Computed values

fluorine substituting for oxygen in amorphous InGaZnO4 generated with a cooling rate of 3 K/ps (O site, original bond lengths Ga–O 1.85 Å, Zn–O 1.97 and 2.14 Å, In–O 2.21 Å) was studied in HISS (remark: a learned potential made the glass; not checked against measurements; one site in one model), where its energy of reaction of ½F2 with the oxygen vacancy of charge 0 to give a filled site of charge +1 (Fermi level at the bottom of the conduction band, negative if energetically favourable) equals -4.80 eV and its energy of reaction of ½F2 with the oxygen vacancy of charge +2 to give a filled site of charge +1 (Fermi level at the bottom of the conduction band, negative if energetically favourable) equals -5.41 eV.